formula & space group & theory & magnetic moment per atom [μ_B/atom] \\
\hline
CaV2O6 & C2/m & DFT (r2SCAN) & 0.00 \\
K$_{4}$FeSb$_{3}$S$_{8}$ & P-1, triclinic & r2SCAN+rVV10 & 0.00 \\